Within DFT-HSE06, a (10-1) slab of FeGa2(PO4)3 (C2, monoclinic) (outermost layer O, subsurface O and GaPO2, from the bulk band edges) is found to have an ionisation energy of 9.0 eV.

Within r2SCAN with HSE06 band edges, C on O's site in triclinic WO3 (P-1) (site 2i at 0.22 0.03 1.01) (remark: further charges may be stable) is found to have a (4+/3+) defect level above the top of the valence band of 2.82 eV, a (4+/3+) defect level below the bottom of the conduction band of 0.15 eV, a (3+/2+) defect level above the top of the valence band of 2.89 eV, a (3+/2+) defect level below the bottom of the conduction band of 0.08 eV, a (2+/+) defect level above the top of the valence band of 2.93 eV and a (2+/+) defect level below the bottom of the conduction band of 0.04 eV.

A (10-10) slab of lanthanum cobalt silicide LaCo6Si4 (P-6m2, hexagonal) (outermost layer half a layer of La, subsurface 2 Co) was studied in DFT-r2SCAN, where its work function equals 2.5 eV.

Within DFT-r2SCAN, a dilute Al solute in La2Ni2In (Pbam) (remark: it replaces In) is found to have a solution enthalpy at the solid solubility limit of 0.42 eV and a volume change ΔV of -4.8 Å³ per solute atom.

Within DFT-r2SCAN, magnesium diffusing interstitially in gallium antimonide GaSb (+2 charge state) is found to have an energy barrier for three-dimensional migration of 0.66 eV.

Interstitial S in SrMg2S3 (P-3m1) was studied in r2SCAN with HSE06 band edges, where its (2+/+) defect level above the top of the valence band equals 0.06 eV, its (2+/+) defect level below the bottom of the conduction band equals 3.47 eV, its (+/0) defect level above the top of the valence band equals 0.55 eV and its (+/0) defect level below the bottom of the conduction band equals 2.99 eV.

Within r2SCAN+rVV10, the (10-17) surface of SrCaSeS (R3m) (ending in half a plane of Se over Sr, from the bulk band edges) is found to have an ionisation energy of 5.4 eV.

Within r2SCAN+rVV10, a (101) slab of copper aluminum selenide CuAlSe2 (P42/m, tetragonal) (outermost layer Se, subsurface AlSe) is found to have a displacement of surface selenium atoms away from the middle of the slab of 0.18 angstrom.